Computed values

[r2SCAN+rVV10] freestanding (101)-oriented tetragonal ZrO2 (P42/nmc) thin film with a thickness of 5 cation layers, planes indexed using lattice constants 3.6, 3.6, 5.2 Å, after adsorption of 3 HCl on each face of the 45 Å² cell (remark: not checked against measurements; sensitive to the arrangement of H; the k-mesh can miss a band edge): Eea relative to the bulk conduction-band edge (mean of both sides) = 3.88 eV
[r2SCAN+rVV10] a free-standing (110) film of 8 cation layers cut from monoclinic (P21/c) HfO2, with 1 H2O taken up on each face per 38 Å² cell (remark: not checked against measurements; sensitive to the arrangement of H; the k-mesh can miss a band edge): Eea relative to the bulk conduction-band edge (mean of both sides) = 2.37 eV
[r2SCAN+rVV10] free-standing Hf0.5Zr0.5O2 slab (parent phase: polar orthorhombic Pca21, orientation: (011), cation layers: 8), polar c axis, layer-by-layer Hf/Zr ordering, 3 adsorbed H2O per face per 37 Å² surface unit cell (remark: not checked against measurements; sensitive to the arrangement of H; the k-mesh can miss a band edge): electron affinity from the bulk CBM at the positive polar surface = 0.94 eV, EA (bulk band edge, negative polar face) = 3.24 eV
[one-shot HSE06 on r2SCAN+rVV10 orbitals and geometries] freestanding (110)-oriented rutile TiO2 (P42/mnm) film 6 cation layers thick, no adsorbates (remark: not checked against measurements; one-shot gaps come out too wide in this compound; the k-mesh can miss a band edge): Eea relative to the bulk conduction-band edge (mean of both sides) = 4.34 eV